compound, case, method, remark, ΔE‡ from the separately adsorbed reactants [eV]
reaction Ir(CH2CHCHCH2)(Cp)* + O* → Ir(cyclo[CCHCHCHCH])(CH2CHCHCH2)* + OH* on Ir(111), -, optB88-vdW//rev-vdW-DF2, "the same calculation in rev-vdW-DF2 missed its lab check; a lower path, on which other bonds change too, may exist", 0.76
surface step Mo(C2H5)F4* + H* → MoF4* + C2H6* on the (110) face of molybdenum, -, r2SCAN+rVV10//rev-vdW-DF2, the same calculation in rev-vdW-DF2 missed its lab check, 1.16
the reaction MoI2* + H* → MoI* + HI* on Si-terminated hexagonal MoSi2(10-11), -, rev-vdW-DF2, "this method missed its lab check; the saddle is only one stage's, and another may be higher; DFT didn't follow the whole path", 1.53
surface step RuCl2* + H* → RuCl* + HCl* on the (0001) face of ruthenium, -, optB88-vdW//rev-vdW-DF2, "the same calculation in rev-vdW-DF2 missed its lab check; only an estimate, as no saddle converged", 1.73
cyclo[CCCH2CHCHCCH2CH]_ad + O_ad → cyclo[CCCH2CHCHCCHCH]_ad + OH_ad on the (111) surface of Rh, -, r2SCAN+rVV10//rev-vdW-DF2, the same calculation in rev-vdW-DF2 missed its lab check; the slab's lower magnetic state isn't used, 1.24
reaction Ti(Cp)* + H* → Ti* + CpH* on N/Ti-terminated TiN(100), -, r2SCAN+rVV10//rev-vdW-DF2, the same calculation in rev-vdW-DF2 missed its lab check; a lower minimum lies just before the saddle; the top lies below the separated reactants or products, 2.47
reaction Ni(dmap)2* + O* → Ni(CH3N(CH3)CH2C(CH3)O)(dmap)* + OH* on Ni(111), dmap: 1-dimethylamino-2-propoxide, rev-vdW-DF2, this method missed its lab check, 1.35
the reaction Ta(CH3)F4* + H* → TaF4* + CH4* on Al-terminated Al3Ta(110), -, optB88-vdW//rev-vdW-DF2, the same calculation in rev-vdW-DF2 missed its lab check; a lower minimum lies just before the saddle, 0.54
the reaction W(CO)6* + O* → W(CO)5* + CO2* on W(110), -, rev-vdW-DF2, this method missed its lab check; a lower minimum lies just before the saddle; DFT didn't follow the whole path, 0.05
surface reaction AlH(CH3)2Cl(ads) + Ti(CH3)Cl2(ads) → Ti(CH3)2Cl2(ads) + AlH(CH3)Cl(ads) on Al-terminated Al3Ti(110), -, optB88-vdW//rev-vdW-DF2, the same calculation in rev-vdW-DF2 missed its lab check, 0.53
the reaction Al(C2H5)3* + CuCl* → Al(C2H5)3Cl* + Cu* on Al-terminated θ-CuAl2(001), -, RPBE//rev-vdW-DF2, further bonds break past the saddle, 0.58
the reaction H2* + F* → HF* + H* on Si/Ti-terminated Ti5Si3(0001), -, r2SCAN+rVV10//rev-vdW-DF2, "the same calculation in rev-vdW-DF2 missed its lab check; run without spin, with rev-vdW-DF2's change with spin added; the program warned about an electronic state; a much lower path may exist", 2.94
reaction of surface-bound Mo(NH2)F3 with one hydrogen adatom that leaves Mo(NH2)F2 and HF adsorbed on the Mo/N-terminated (001) face of beta-phase Mo2N, -, rev-vdW-DF2, this method missed its lab check, 2.02
surface step NH2* + O* → NH* + OH* on the (111) face of platinum, -, rev-vdW-DF2, this method missed its lab check, 0.97
surface reaction RuF5(ads) + AlH3(ads) → AlH3F(ads) + RuF4(ads) on Al-terminated RuAl(100), -, RPBE//rev-vdW-DF2, -, 0.78
IrCl3* + SiH3* → IrCl2* + SiH3Cl* on the Si-terminated IrSi(011) surface (b < a < c), -, RPBE//rev-vdW-DF2, "a bond is so stretched that an adsorbate may be little more than its pieces; the path may rise further; the path may not begin at the reactant's pose; only an estimate, as no saddle converged; the top lies below the separated reactants or products", 0.13
reaction Al(CH3CH(CH2)CH3)3* + TiCpCl3* → Al(CH3CH(CH2)CH3)3Cl* + TiCpCl2* on Al-terminated γ-TiAl(110), -, optB88-vdW//rev-vdW-DF2, "the same calculation in rev-vdW-DF2 missed its lab check; the program warned about an electronic state; a lower minimum lies just before the saddle; only an estimate, as no saddle converged", 0.37
*Ta(NH)Cl + *H → *Ta(NH) + *HCl step over N-terminated ε-phase TaN(10-11), -, rev-vdW-DF2, "this method missed its lab check; freeing the products takes more than this barrier; probably too high; only an estimate, as no saddle converged; a reactant or product has no intact minimum", 3.05
"HfSi(210) surface step from HfI2* + H* to HfI* + HI* (reaction on the Si-terminated slab, bulk cell b < c < a)", -, r2SCAN+rVV10//rev-vdW-DF2, "the same calculation in rev-vdW-DF2 missed its lab check; the saddle is only one stage's, and another may be higher; DFT didn't follow the whole path", 2.97